1. YPd₃Al₂ (P6₃/mmc): r²SCAN+rVV10 density 7.53 g/cm³, energy above competing phases -15 meV/atom, cohesive energy 5.15 eV/atom, states at Fermi level 0.37 per eV per atom
2. SrAg₂Se₂ (P3̄m1): r²SCAN+rVV10 density 6.29 g/cm³, energy above competing phases 12 meV/atom, cohesive energy 3.75 eV/atom
3. LiSi2As3 (Cc): r²SCAN+rVV10 density 3.77 g/cm³, energy above competing phases 31 meV/atom, cohesive energy 3.66 eV/atom
4. MgGa₂SnAs₄ (I4̄2m): r2SCAN density 4.81 g/cm³, energy above competing phases 23 meV/atom, cohesive energy 3.18 eV/atom
5. Ba3ZnON2 (P4/mmm): r²SCAN+rVV10 density 5.67 g/cm³, energy above competing phases 9 meV/atom, cohesive energy 4.23 eV/atom
6. Bi₂Ga₄O₉ (P2₁2₁2): r2SCAN density 7.15 g/cm³, energy above competing phases -21 meV/atom, cohesive energy 4.61 eV/atom
7. MgHg2Te3 (Cc): r²SCAN+rVV10 density 6.53 g/cm³, energy above competing phases 13 meV/atom, cohesive energy 2.24 eV/atom
8. yttrium orthocobaltite (Pnma): r²SCAN+U density 6.35 g/cm³
9. Ti₃GeO₈ (Cmmm): r2SCAN density 4.70 g/cm³, energy above competing phases 32 meV/atom, cohesive energy 6.31 eV/atom
10. Mn5Co6Ge (Immm): r2SCAN density 8.45 g/cm³, energy above competing phases 46 meV/atom, cohesive energy 4.20 eV/atom, states at Fermi level 0.53 per eV per atom
11. Y₂Pt₇Al₁₂ (P6̄): r2SCAN density 8.84 g/cm³, energy above competing phases 22 meV/atom, cohesive energy 5.41 eV/atom, states at Fermi level 0.19 per eV per atom
12. Ta₄BS₅ (C2/m): r²SCAN+rVV10 density 8.59 g/cm³, energy above competing phases 27 meV/atom, cohesive energy 6.67 eV/atom, states at Fermi level 0.20 per eV per atom
13. MoRu₂ (C2/m): r2SCAN density 11.63 g/cm³, cohesive energy 6.10 eV/atom, states at Fermi level 0.816 per eV per atom
14. Hf14ZrReO32 (P1): r2SCAN density 9.85 g/cm³, cohesive energy 7.66 eV/atom
15. CdSb-type zinc monoarsenide: r2SCAN density 6.00 g/cm³, energy above competing phases 23 meV/atom, cohesive energy 2.36 eV/atom
16. anti-bixbyite trimagnesium diarsenide: r²SCAN+rVV10 density 3.16 g/cm³, energy above competing phases -205 meV/atom, cohesive energy 3.09 eV/atom; vs observed: density 3.165 g/cm³ (D5_3)
17. Y₁₁MoF₃₆ (P1): r2SCAN density 5.30 g/cm³, energy above competing phases 57 meV/atom, cohesive energy 5.99 eV/atom
18. Sc₅Hf₅Ge₆ (Amm2): r²SCAN+rVV10 density 8.31 g/cm³, energy above competing phases 33 meV/atom, cohesive energy 5.75 eV/atom, states at Fermi level 0.70 per eV per atom
19. Pd₈IrSe₁₅ (P1): r²SCAN+rVV10 density 7.82 g/cm³, energy above competing phases 128 meV/atom, cohesive energy 3.71 eV/atom, states at Fermi level 0.43 per eV per atom
20. NaSbTe₂ (R3̄m): r2SCAN density 5.24 g/cm³, energy above competing phases -27 meV/atom, cohesive energy 2.58 eV/atom; vs observed: NaSbTe2 (cubic, Fm-3m): density 5.24 g/cm³ (X-ray density, metastable, quenched)
21. NbGaSi (Fdd2): r2SCAN density 6.80 g/cm³, energy above competing phases 96 meV/atom, cohesive energy 5.03 eV/atom, states at Fermi level 0.30 per eV per atom
22. Li₂CaAg₂ (P4/mmm): r2SCAN density 4.20 g/cm³, energy above competing phases 23 meV/atom, cohesive energy 2.38 eV/atom, states at Fermi level 0.38 per eV per atom
23. LaNi₂GeSb (P4/nmm): r2SCAN density 8.06 g/cm³, energy above competing phases 8 meV/atom, cohesive energy 4.69 eV/atom, states at Fermi level 0.45 per eV per atom
24. GdB2O4(OH) (P21/c): r2SCAN density 5.48 g/cm³, energy above competing phases 17 meV/atom, cohesive energy 6.39 eV/atom